formula & space group & functional & remark & energy of mixing from NpAs and NpP in the Pm-3m structure [meV/atom] \\
\hline
Np4As3P & Im-3m & PBEsol & doubtful: the cell and its end members may not have kept one structure & 12.28 \\
Np$_2$AsP & P4/mmm, tetragonal & LDA+SOC & doubtful: it includes the strain energy of another functional's geometry & 18.01 \\